Compound, Case, Functional, Remark, ⁷¹Ga NMR quadrupolar coupling parameter C_Q [MHz]
low-density non-crystalline InGaZnO4 (mass density 5.24 g/cm³), "Ga atom (bonded to 4 O at 1.80 to 1.89 Å), quenched sample no. 5, free of defects", r²SCAN with semicore states, such values missed their lab check; a learned potential made the glass, -16.2